DFT results

Within r²SCAN, tetragonal Tl2CdGeTe4 (No. 121) is found to have a heat of formation of -0.34 eV atom⁻¹.
KLiS2O7 (P1) was studied in r²SCAN, where its heat of formation equals -1.77 eV atom⁻¹.
Within r2SCAN+U, monoclinic Cs4Fe5O10 (No. 5) is found to have a ρ of 4.53 g/cm3 and an energy relative to the most stable decomposition products of 77 meV per atom.
monoclinic niobium oxide diiodide (No. 5) was studied in HSE06, where its calculated Eg (direct) equals 1.64 eV.